crystal & system & theory & remark & result \\
\hline
isolated Y adatom on clean β-Mo$_{2}$N(001) & - & rev-vdW-DF2 & - & nearest-neighbour distance to Mo at the saddle point for the most facile hop 2.70 Å; height above the topmost atom of the clean surface at the saddle point of the lowest-barrier hop 1.89 Å; Bader charge in the transition state (TS) of the easiest hop 1.01 e; absolute value of the Hirshfeld-projected spin moment on the adatom, easiest-hop TS 0.00 μ_B \\
non-crystalline In-Ga oxide of metal composition In:Ga = 1:2 & In atom (with a share of the trapped electrons; neighbours O at 2.06, 2.13, 2.15 and 2.45 Å; nearest metal Ga at 2.82 Å; 1.82 Å from the defect) at an O vacancy (charge 0; the missing O was bonded to 2 In and 2 Ga; nearest metals Ga at 1.5 Å, In at 1.8 Å, In at 2.2 Å, Ga at 2.5 Å and Ga at 3.7 Å) & r2SCAN meta-GGA & not checked against measurements; a learned potential made the glass; with the core hole its sign may differ & initial-state In 1s core-level binding energy shift relative to the In average in the defect-free film 0.44 eV; change in the atom's initial-state In 1s binding energy on introducing the defect 0.17 eV \\